First-principles data

| Formula | Space group | Theory | Remark | c-axis lattice parameter [angstrom] | Average nearest-neighbour interatomic distance [angstrom] | measured |
|---|---|---|---|---|---|---|
| AuI | P4₂/ncm, no. 138 | r²SCAN+D3(BJ) | doubtful | 14.00 | 2.622 | a = 4.35, c = 13.73 Å (tetragonal, powder) |